According to HSE, Al1 As2 Ga2 N1 (#156) has a ΔE_f of -0.2 eV atom⁻¹.
According to GGA-PBEsol, CaPb2SnTe2S2 (P2/m) has an isotropic shear modulus μ (Hill approximation) of 27.23 GPa, an aggregate Young's modulus Y (VRH) of 69.23 GPa, a highest zone-center phonon frequency of the computed cell of 222.8 1/cm, a Poisson's ratio from the Hill-averaged bulk and shear moduli of 0.271, a polycrystalline longitudinal elastic wave velocity v_l of 3.671 km/s and a transverse wave speed c_T in a polycrystalline solid of 2.058 km/s.
At the r²SCAN level, Re substituting for Ga in wurtzite GaN (P63mc) (1 in 18) shows a substitution energy of 5.3 eV.
At the r²SCAN level, Rh1 Ru1 Zr4 (101) (#123) (film thickness 15.6 Å) shows an average nearest-neighbor distance ⟨d_NN⟩ of 2.742 Å, a slab thickness d between the centres of the outermost atoms of 14.67 Å and a shortest interatomic distance d_min of 2.510 Å.
According to vdW-DF2, a S-for-As substitution (site 1 of 4) in As4 Cd1 In4 Se1 (#160) (1/16 substitution) (remark: doubtful: it includes the strain energy of another functional's geometry) has a substitution energy of -0.9 eV.
According to MS2, Al2 As3 Ga1 (010) (#31) (film thickness 12.1 Å) has an E_vac − E_CBM of 4.1 eV.
At the HSE level, a C-for-N substitution in barium nitride hydride (#160) (1/7 substitution) (remark: doubtful: it includes the strain energy of another functional's geometry) shows a substitution energy of 3.6 eV.
At the HSE level, K1 Lu1 O2 (11-20) (#194) (film thickness 8.4 Å) shows a calculated lowest direct bandgap of 2.920 eV.
According to r²SCAN, a (110) film of Nb1 Ta1 Ti3 (thickness t ≈ 10 Å (ordered-cell indices), Sc substitution at the outermost Nb sites) has an electron work function of 3.3 eV.
According to r2SCAN+SOC, a F-for-N substitution (site 1 of 2) in tetragonal Nb4N3 (1/15 substitution) has an average DOS within approximately ±0.4 eV of the Fermi level of 0.391 states/eV per atom.
According to r²SCAN, Cd1 Hg5 S1 Te5 (#8) has an a of 15.17 Å, a lattice parameter b of 4.570 Å and a c of 12.89 Å.
According to PBEsol+SOC, Au2 Gd2 Sn1 (100) (#127) (film thickness 3.9 Å) (remark: doubtful) has an average DOS within approximately ±0.2 eV of the Fermi level of 1.652 states/eV per atom.
According to GGA-PBEsol, a (001) film of Au4Cu2Zn3 (about 12 Å thick (on the ordered crystal's own axes), with Pd for the outermost Au) has an average nearest-neighbor distance ⟨d_NN⟩ of 2.577 Å, a thickness d from the bottommost to the topmost atom of 9.380 Å and a distance from a substituent to the closest unsubstituted atom of the slab of 2.516 Å.
At the HSE12s level, a sheet of arsenic trioxide (#5) (layer count 1) shows a calculated VBM–CBM gap of 5.5 eV. As measured, bulk As2O3 (phase not stated) has a band gap of 4.0 eV (approximate value).
According to HSE, a neutral Ge-on-Pd antisite (5-fold site) in Ag1 Ge4 La2 Pd3 (#115) (30 atoms per supercell) has an average DOS within approximately ±0.4 eV of the Fermi level of 0.350 states/eV per atom.
According to r²SCAN, Al1 As1 Ga1 In1 P2 (#5) has a bulk modulus K of 77 GPa.
According to SG4, a Pt-for-Rh substitution (next to 10 Ir and 2 Rh) in Ir5 Rh3 (#65) (1/12 substitution) has an average DOS within approximately ±0.4 eV of the Fermi level of 1.116 states/eV per atom.
According to HSE, the neutral Al self-interstitial in Al4 O11 Y4 (#6) (38-atom host supercell, chemical potentials taken from the elemental phases) has an E_form of 8.0 eV.
According to B3LYP, Br4 Os1 Y4 (#15) has a calculated widest gap in the density of states around E_F of 1.784 eV and a calculated HOMO-LUMO gap of 1.784 eV.
At the LDA level, the (11-20) surface of CdZn4S2Se3 (R3m) (6.0 Å film) shows an E_vac − E_CBM of 4.0 eV.
At the MACE-MPA-0+D3(BJ) (machine-learned potential) level, Cd4 Ge1 Se8 Si1 (#38) shows a bulk modulus K of 31 GPa.
According to SCAN+rVV10, In1 Se2 V1 (#187) has an average DOS within approximately ±0.4 eV of the Fermi level of 0.558 states/eV per atom.
At the HSE03 level, a Ru-for-Ni substitution (site 1 of 2) in T′-La438 (1/6 substitution) shows an average DOS within approximately ±0.4 eV of the Fermi level of 0.079 states/eV per atom, a spin polarization P close to the Fermi level of 0.25 %, a net spin magnetisation per cell of 6 μ_B and a highest spin moment of any atom of 1.261 μ_B.
At the GGA-PBEsol level, a neutral Al vacancy defect in Al1 In2 P3 (#20) (24-atom host supercell, chemical potentials taken from the elemental phases) shows an E_form of 4.8 eV.